Computed values

According to PW91, a 2D sheet of HfPt2SSe5 (uniaxial ε = -1% along the shortest lattice translation) (remark: doubtful) has an ionisation energy of 5.47 eV.
At the r2SCAN level, a sheet of MoSTe (+2% uniaxial strain along a shortest lattice vector, other dimensions held) (remark: doubtful) shows an ionisation energy of 5.97 eV.
At the PW91 level, a 2D sheet of Sb2S3 (under an in-plane biaxial strain of +1%) shows an ionisation energy of 6.02 eV.
At the RPBE level, a 2D sheet of ZrNBr shows an ionisation energy of 6.30 eV.
According to r²SCAN+D4, a 2D sheet of LuNaAsCl (remark: doubtful) has an ionisation energy of 5.24 eV.
According to r2SCAN, a 2D sheet of InSe has an ionisation energy of 6.24 eV.
According to LAK, a 2D sheet of ordered InSe0.75S0.25 (remark: doubtful) has an ionisation energy of 6.39 eV.
At the PW91 level, a 2D sheet of MgCaCl4 shows an ionisation energy of 8.26 eV.
At the PBE level, a 2D sheet of SnSSe (remark: doubtful) shows an ionisation energy of 6.50 eV.
At the LDA level, a 2D sheet of ordered MoS1.5Se0.5 (under an in-plane biaxial strain of +0.5%) (remark: doubtful) shows an ionisation energy of 5.82 eV.
At the r²SCAN+D3(BJ) level, a 2D sheet of ScBiSe2Te (remark: doubtful) shows an ionisation energy of 5.07 eV.
At the PBEsol level, a 2D sheet of CrMoO6 (under an in-plane biaxial strain of +1%) (remark: doubtful) shows an ionisation energy of 8.70 eV.
According to r²SCAN+rVV10, a sheet of Mn2AsPS6 (remark: doubtful) has an ionisation energy of 4.69 eV.
At the HSE06@PBE level, a 2D sheet of BiSbTe3 (remark: doubtful) shows an ionisation energy of 5.24 eV.
At the PBE+D3(BJ) level, a 2D sheet of Bi2SSeTe (under an in-plane biaxial strain of +1.5%) (remark: doubtful) shows an ionisation energy of 5.98 eV.
According to rSCAN, a 2D sheet of CuF2 (under an in-plane biaxial strain of +2.4%) has an ionisation energy of 8.05 eV.
According to LDA, a 2D sheet of ordered GaSe0.5S0.5 (remark: doubtful) has an ionisation energy of 6.13 eV.
At the PBEsol level, a 2D sheet of Bi3SbSe2Te4 (under an in-plane biaxial strain of +0.75%) (remark: doubtful) shows an ionisation energy of 5.73 eV.
At the HSE06@PBE level, a 2D sheet of AgP2BiSe6 (under an in-plane biaxial strain of -1.5%) (remark: doubtful) shows an ionisation energy of 6.29 eV.
At the PBE level, a sheet of W2Se3Te (+1% biaxial strain in its plane) (remark: doubtful) shows an ionisation energy of 5.22 eV.
At the PBE+D4 level, a 2D sheet of GaN shows an ionisation energy of 5.28 eV.
At the LDA level, a 2D sheet of Bi5SbTe9 (under an in-plane biaxial strain of -1%) shows an ionisation energy of 5.40 eV.
At the HSE06@PBE level, a 2D sheet of HfSSe shows an ionisation energy of 6.12 eV.
According to HSE06, a 2D sheet of CdMnCl4 (under an in-plane biaxial strain of +2.4%) has an ionisation energy of 7.92 eV.